First-principles data

## GdB₁₂ (Fm3̄m)
r2SCAN results
calculated electronic band gap: 0.00 eV

## Pt2Zn (Pnma)
r2SCAN results
real relative permittivity (n² − k²) at 633 nm: -11
dielectric loss factor ε″ at 633 nm wavelength: 27

## Ag₂MgGaF₇ weberite
r2SCAN results
modulus of rigidity (G): 30.7 GPa
elastic modulus: 82.1 GPa
transverse contraction ratio: 0.34
volumetric mass density: 5.19 g/cm^3
K: 82.2 GPa
elastic anisotropy index Aᵁ: 0.13

## Sr₂EuBiO₆ (R3̄)
r2SCAN results
in-plane (ab) electron effective mass: 5.1 m_e
electron effective mass along c: 3.8 m_e